Within r2SCAN, lateral Zr diffusion within the coincidence-lattice interface of Rh(111) on Ti-terminated TiN(111) (16:13 surface unit cells, twist angle 13.9°, in-plane strain in TiN of -0.4% and -0.4%) (remark: this method missed its lab check; an idealized interface; metastable, as the host can rebuild around the defect) is found to have an energy of the pair of substitutional Zr and a vacancy on Rh sites above the most stable state of Zr there of 1.24 eV.